Relaxed structures from a DFT study of randomly placed Ni vacancies in Ni3Al (Pm-3m); 12.0 per 100 lattice sites, or 16% of the Ni sites, begun with parallel moments

They can include metastable forms, forms that only their symmetry keeps from distorting, and reference structures, such as a clean host or a free molecule. Many lattices were held, and may come from another functional. Learned potentials proposed many of the starting structures, and made any amorphous part.

A periodic cell (52 Al and 131 Ni atoms), relaxed in PBEsol with the lattice free:
183
Lattice="-3.4858 10.3337 0.0004 -0.0107 -0.0042 -13.979 -13.957 -3.4492 -0.0118" pbc="T T T"
Ni -12.223 -1.712 -13.967
Al -3.57 -0.074 -13.971
Al -0.042 0.034 -13.961
Ni -12.248 1.738 -13.972
Ni -8.669 1.801 -13.96
Ni -5.238 1.751 -13.969
Al -6.901 3.638 -13.969
Ni -12.184 5.12 -13.955
Al -10.417 6.85 -13.961
Ni -5.246 8.554 -13.967
Al -14.063 0.012 -13.921
Ni -1.789 1.776 -13.926
Al -10.429 3.399 -13.913
Al -14.047 3.466 -13.934
Al -3.483 3.594 -13.925
Al -13.927 6.787 -13.923
Ni -10.467 -1.716 -12.306
Ni -12.243 0.022 -12.286
Ni -8.709 0.013 -12.295
Ni -1.802 -0.007 -12.272
Ni -3.507 1.732 -12.25
Ni -6.956 1.762 -12.252
Ni -15.671 6.813 -12.315
Ni -8.724 6.852 -12.266
Ni -10.483 8.565 -12.276
Ni -3.506 8.59 -12.254
Ni -5.247 -0.05 -12.249
Ni -14.034 1.738 -12.24
Ni -12.253 3.426 -12.228
Ni -15.731 3.49 -12.21
Ni -8.675 3.5 -12.224
Ni -5.204 3.521 -12.204
Ni -10.474 5.14 -12.231
Ni -5.216 6.84 -12.176
Ni -6.988 8.514 -12.219
Ni -6.965 5.218 -12.131
Ni -3.422 5.197 -12.134
Al -13.958 -3.358 -10.641
Ni -12.191 -1.722 -10.567
Ni -8.764 -1.73 -10.557
Al -14.034 -0.092 -10.639
Al -10.48 0.057 -10.572
Al -13.92 6.853 -10.611
Al -3.517 -0.105 -10.474
Al -6.99 0 -10.517
Ni -12.288 1.697 -10.503
Ni -8.72 1.716 -10.518
Ni -5.217 1.696 -10.481
Ni -1.797 1.678 -10.53
Al -10.475 3.372 -10.529
Al -3.453 3.425 -10.503
Al -14.018 3.501 -10.47
Ni -12.217 5.143 -10.525
Ni -15.722 5.208 -10.484
Al -10.517 6.872 -10.522
Ni -8.76 8.549 -10.507
Ni -5.192 8.616 -10.462
Ni -15.683 1.741 -10.448
Al -6.953 3.438 -10.433
Ni -8.726 5.222 -10.44
Ni -5.213 5.211 -10.394
Al -3.468 6.908 -10.311
Al -6.959 6.973 -10.289
Ni -13.991 -1.75 -8.808
Ni -7.003 -1.733 -8.806
Ni -10.504 1.679 -8.752
Ni -1.742 3.406 -8.759
Ni -13.989 5.207 -8.757
Ni -15.707 6.916 -8.768
Ni -12.222 6.893 -8.771
Ni -10.487 -1.721 -8.744
Ni -5.206 -0.099 -8.738
Ni -12.257 -0.037 -8.749
Ni -8.757 -0.02 -8.749
Ni -1.764 -0.023 -8.733
Ni -13.989 1.685 -8.735
Ni -6.97 1.669 -8.729
Ni -3.471 1.66 -8.732
Ni -12.251 3.439 -8.746
Ni -8.737 3.438 -8.746
Ni -5.199 3.424 -8.707
Ni -3.467 5.127 -8.693
Ni -10.463 5.184 -8.739
Ni -6.971 5.223 -8.705
Ni -3.483 8.705 -8.748
Al -14.025 3.461 -7.06
Al -3.515 6.944 -7.108
Al -10.373 6.961 -7.052
Al -6.971 7.033 -7.121
Ni -12.29 -1.745 -6.958
Ni -8.712 -1.732 -6.977
Al -14.022 -0.087 -6.966
Al -6.939 -0.096 -7.005
Al -3.435 -0.06 -7.013
Al -0.133 0.047 -6.96
Ni -5.201 1.641 -6.996
Ni -12.238 1.668 -6.964
Ni -8.753 1.663 -6.998
Al -10.48 3.434 -7.007
Al -6.985 3.407 -7.019
Ni -1.764 5.127 -6.984
Ni -15.757 5.21 -7.01
Ni -12.228 5.209 -6.987
Ni -8.692 5.217 -7.035
Ni -5.226 5.2 -7.031
Al -10.531 -0.083 -6.889
Al -3.398 3.27 -6.935
Al -13.982 6.956 -6.934
Ni -5.197 -0.013 -5.274
Ni -13.955 1.722 -5.265
Ni -6.967 1.677 -5.276
Ni -15.746 3.417 -5.274
Ni -8.707 3.448 -5.27
Ni -5.212 3.372 -5.298
Ni -12.233 3.467 -5.259
Ni -3.542 5.135 -5.282
Ni -10.459 5.195 -5.292
Ni -6.917 5.178 -5.292
Ni -8.67 6.923 -5.296
Ni -5.234 6.935 -5.339
Ni -6.961 8.637 -5.308
Ni -13.963 -1.711 -5.178
Ni -8.736 -0.044 -5.202
Ni -1.799 0.088 -5.225
Ni -10.486 1.702 -5.227
Ni -1.741 3.482 -5.158
Ni -13.977 5.175 -5.248
Ni -15.737 6.891 -5.195
Ni -12.204 6.898 -5.223
Ni -10.446 8.596 -5.208
Ni -3.535 8.627 -5.243
Al -6.883 3.407 -3.559
Al -3.558 3.387 -3.565
Ni -12.207 -1.711 -3.509
Al -10.447 -0.024 -3.489
Al -6.947 0.046 -3.459
Al -13.946 0.065 -3.489
Al -3.552 0.117 -3.5
Ni -12.195 1.732 -3.512
Ni -8.71 1.741 -3.484
Ni -1.75 1.764 -3.46
Al -13.965 3.428 -3.509
Al -10.501 3.526 -3.518
Ni -8.669 5.162 -3.514
Al -10.463 6.817 -3.486
Al -3.535 6.828 -3.541
Al -13.929 6.857 -3.507
Al -6.918 6.877 -3.544
Ni -8.696 8.614 -3.488
Ni -5.262 8.646 -3.524
Ni -8.706 -1.74 -3.443
Ni -15.728 5.1 -3.441
Al -3.499 10.29 -3.391
Ni -6.739 5.176 -1.861
Ni -5.239 0.05 -1.756
Ni -15.797 3.215 -1.788
Ni -5.234 3.299 -1.823
Ni -3.764 5.13 -1.836
Ni -5.177 7.018 -1.779
Ni -13.988 -1.671 -1.714
Ni -10.444 -1.735 -1.738
Ni -12.181 0.017 -1.737
Ni -1.766 -0.022 -1.711
Ni -13.937 1.737 -1.727
Ni -7.028 1.726 -1.719
Ni -10.406 1.775 -1.745
Ni -3.448 1.764 -1.707
Ni -12.213 3.473 -1.746
Ni -8.636 3.536 -1.732
Ni -1.808 3.627 -1.742
Ni -13.998 5.107 -1.724
Ni -10.437 5.141 -1.716
Ni -12.205 6.827 -1.732
Ni -8.656 6.805 -1.717
Ni -15.702 6.897 -1.732
Ni -10.396 8.563 -1.732
Ni -7.01 8.593 -1.733
Ni -15.84 5.088 -0.133
Ni -8.694 -1.756 -0.031
Al -6.956 -0.037 -0.038
Al -10.391 0.078 -0.032
Al -3.527 6.723 -0.004
Al -6.938 6.754 -0.01
